Simulation summary

| compound | space group | system | method | remark | volume [Å³/atom] |
|---|---|---|---|---|---|
| HfGeTi2O8 | Pmm2 | - | PET-OMAD-S+D3(BJ) (machine-learned potential) | doubtful: it relaxed to a cell whose proportions differ from the given one's by over 8% | 10.3 |
| Ni3SeO6 | R3 | +0.5% biaxial strain in the (10-10) plane | PET-OMat-S (machine-learned potential) | not the ground state | 10.1 |
| ordered Hg0.5Zn0.5Se0.5Te0.5 | R3m | - | PET-MAD-S 1.6+D3(BJ) (machine-learned potential) | - | 28.4 |
| ordered Hf0.75Zr0.25O2 | P-4m2 | +1% biaxial strain in the (100) plane | GGA-PBEsol | - | 11.1 |
| NaLaHf2O6 | P4/mmm | - | GGA-PBEsol | - | 13.4 |
| ordered W0.5Mo0.5O3 | Cmm2 | +2% uniaxial strain along [100] | GGA-PBE | - | 14.5 |
| In3GaSe4 | P3m1 | -1% biaxial strain in the (11-20) plane | MACE-MPA-0+D3(BJ) (machine-learned potential) | - | 28.5 |
| HfPtSSe3 | P3m1 | - | PBE+D3(BJ) | - | 22.0 |
| ordered CuIn0.5Ga0.5O2 | P-3m1 | +2.4% biaxial strain in the (10-10) plane | r2SCAN+rVV10 | - | 12.4 |
| Rb2CdSeSO6 | R-3m | - | GGA-PBE | - | 17.8 |
| PtCoSi4 | R-3m | - | GGA-PBE | - | 14.6 |
| ordered Hf0.5Ti0.5N | P-6m2 | - | GGA-PBE | - | 10.7 |